Hf₃InN [Pm3̄m] by PET-OMat-S (machine-learned potential) → isotropic aggregate VP 3.758 km/s, transverse wave speed cT in a polycrystalline solid 1.429 km/s, Debye temperature from elastic constants 184.8 K
BaSrFeTaO₆ [F4̄3m] by DFT-PBEsol (remark: not the ground state) → isotropic aggregate VP 6.018 km/s, transverse wave speed cT in a polycrystalline solid 3.270 km/s, Debye temperature from elastic constants 464.2 K
Ta₆AlSn [Pm3̄] by MACE-MPA-0 (machine-learned potential) → isotropic aggregate VP 4.406 km/s, transverse wave speed cT in a polycrystalline solid 2.234 km/s, Debye temperature from elastic constants 284.4 K
MgCdZn2S4 [Cm] by DFT-HSE06 → isotropic aggregate VP 5.186 km/s, transverse wave speed cT in a polycrystalline solid 2.623 km/s, Debye temperature from elastic constants 312.8 K
Ti₄PdPt₃Ge₄ [P4̄3m] by DFT-PBEsol → isotropic aggregate VP 5.094 km/s, transverse wave speed cT in a polycrystalline solid 2.561 km/s, Debye temperature from elastic constants 331.1 K
Ta₁₀ZrV [C2/m] by DFT-r2SCAN → isotropic aggregate VP 4.143 km/s, transverse wave speed cT in a polycrystalline solid 1.912 km/s, Debye temperature from elastic constants 244.6 K
Pt₆Cd₃Ag [Pm] by DFT-PBEsol → isotropic aggregate VP 4.041 km/s, transverse wave speed cT in a polycrystalline solid 1.847 km/s, Debye temperature from elastic constants 245.8 K
MnWV4 [F-43m] by MACE-MPA-0 (machine-learned potential) → isotropic aggregate VP 5.319 km/s, transverse wave speed cT in a polycrystalline solid 2.823 km/s, Debye temperature from elastic constants 388.8 K
Hf₄Ni₄AlGaSb₂ [I4̄] by DFT-PBEsol → isotropic aggregate VP 4.996 km/s, transverse wave speed cT in a polycrystalline solid 2.873 km/s, Debye temperature from elastic constants 366.0 K
Pd3PtAs8 [R-3] by DFT-PBEsol → isotropic aggregate VP 5.108 km/s, transverse wave speed cT in a polycrystalline solid 2.793 km/s, Debye temperature from elastic constants 354.7 K
Al₃InP₄ [Cm] by DFT-r2SCAN → isotropic aggregate VP 6.894 km/s, transverse wave speed cT in a polycrystalline solid 3.862 km/s, Debye temperature from elastic constants 458.9 K
Mg₇ZnSi₄ [P4̄3m] by DFT-HSE06 → isotropic aggregate VP 7.234 km/s, transverse wave speed cT in a polycrystalline solid 4.487 km/s, Debye temperature from elastic constants 536.7 K
Cd₃Sc₃As₃SeS₂ [Cm] by DFT-PBEsol (remark: doubtful: it relaxed to a cell whose proportions differ from the given one's by over 8%) → isotropic aggregate VP 4.019 km/s, transverse wave speed cT in a polycrystalline solid 1.552 km/s, Debye temperature from elastic constants 175.3 K
RbCdIrI₃BrCl₂ [P1] by DFT-PBEsol → isotropic aggregate VP 1.990 km/s, transverse wave speed cT in a polycrystalline solid 0.909 km/s, Debye temperature from elastic constants 93.29 K
Na₃Li₃H₄At₂ [C222] by DFT-PBEsol → isotropic aggregate VP 3.198 km/s, transverse wave speed cT in a polycrystalline solid 1.853 km/s, Debye temperature from elastic constants 237.0 K
aluminum vanadate (AlVO₄) [F4̄3m] by PET-OMat-S (machine-learned potential) → isotropic aggregate VP 8.471 km/s, transverse wave speed cT in a polycrystalline solid 3.734 km/s, Debye temperature from elastic constants 449.2 K
LiHfPtAl [F4̄3m] by MACE-MPA-0 (machine-learned potential) → isotropic aggregate VP 5.026 km/s, transverse wave speed cT in a polycrystalline solid 2.758 km/s, Debye temperature from elastic constants 366.8 K
Fr₂TlInBr₆ [Fm3̄m] by PET-MAD-S 1.6+D3(BJ) (machine-learned potential) → isotropic aggregate VP 2.352 km/s, transverse wave speed cT in a polycrystalline solid 1.127 km/s, Debye temperature from elastic constants 111.9 K
ZrGe [Fm-3m] by PET-OMAD-S (machine-learned potential) → isotropic aggregate VP 5.085 km/s, transverse wave speed cT in a polycrystalline solid 2.629 km/s, Debye temperature from elastic constants 324.1 K
Al₃PAs₂ [Pmm2] by DFT-PBEsol → isotropic aggregate VP 6.342 km/s, transverse wave speed cT in a polycrystalline solid 3.554 km/s, Debye temperature from elastic constants 420.2 K
PdAlSn [F4̄3m] by PET-OMAD-S (machine-learned potential) → isotropic aggregate VP 4.413 km/s, transverse wave speed cT in a polycrystalline solid 2.124 km/s, Debye temperature from elastic constants 264.9 K
InAl₃P₂SbAs [Amm2] by DFT-PBEsol → isotropic aggregate VP 5.355 km/s, transverse wave speed cT in a polycrystalline solid 2.938 km/s, Debye temperature from elastic constants 337.0 K
Hf₃In [Pm3̄n] by PET-OMAD-S (machine-learned potential) → isotropic aggregate VP 3.491 km/s, transverse wave speed cT in a polycrystalline solid 1.734 km/s, Debye temperature from elastic constants 209.6 K
MgHf2C [R-3m] by DFT-PBEsol → isotropic aggregate VP 4.113 km/s, transverse wave speed cT in a polycrystalline solid 2.125 km/s, Debye temperature from elastic constants 272.1 K
Co₈SnGe [C2/m] by DFT-PBEsol → isotropic aggregate VP 5.397 km/s, transverse wave speed cT in a polycrystalline solid 2.784 km/s, Debye temperature from elastic constants 397.5 K
In₂Al₃As₃Sb₂ [Imm2] by DFT-PBEsol → isotropic aggregate VP 4.505 km/s, transverse wave speed cT in a polycrystalline solid 2.470 km/s, Debye temperature from elastic constants 272.5 K
FeNi7 [Fm-3m] by EAM (force field) → isotropic aggregate VP 5.579 km/s, transverse wave speed cT in a polycrystalline solid 2.975 km/s, Debye temperature from elastic constants 445.2 K
BaCaNb₂B₈ [Immm] by DFT-PBEsol → isotropic aggregate VP 8.274 km/s, transverse wave speed cT in a polycrystalline solid 5.293 km/s, Debye temperature from elastic constants 777.8 K
Ta3NbPt4 [Fmm2] by DFT-PBEsol → isotropic aggregate VP 4.825 km/s, transverse wave speed cT in a polycrystalline solid 2.578 km/s, Debye temperature from elastic constants 340.7 K
Li₂RhSb [F4̄3m] by SevenNet-0 (machine-learned potential) → isotropic aggregate VP 4.218 km/s, transverse wave speed cT in a polycrystalline solid 1.757 km/s, Debye temperature from elastic constants 237.4 K
MgZr₃As [Pm3̄m] by MACE-MPA-0 (machine-learned potential) → isotropic aggregate VP 4.980 km/s, transverse wave speed cT in a polycrystalline solid 2.484 km/s, Debye temperature from elastic constants 281.5 K
Cs₂HgGeCl₆ [Fm3̄m] by PET-MAD-S 1.6 (machine-learned potential) → isotropic aggregate VP 3.422 km/s, transverse wave speed cT in a polycrystalline solid 1.780 km/s, Debye temperature from elastic constants 191.4 K